Simulation summary

A neutral iodine monovacancy (site 2 of 2) in a sheet of ZrI2 (36-atom cell) was studied in HSE06 hybrid DFT (remark: doubtful), where its IP equals 4.11 eV. A neutral P vacancy (site 4 of 5) in a sheet of AsP5 (30-atom cell) was studied in r2SCAN meta-GGA (remark: doubtful), where its IP equals 5.40 eV. The (11-20) surface of BaTlSb (space group P63mc) (9.7 Å film) was studied in HISS+SOC, where its IP equals 3.56 eV. An isolated sheet of rhombohedral MnPt3O8 (space group R-3m) (2 layers) was studied in optB88-vdW (remark: not the ground state), where its IP equals 7.19 eV.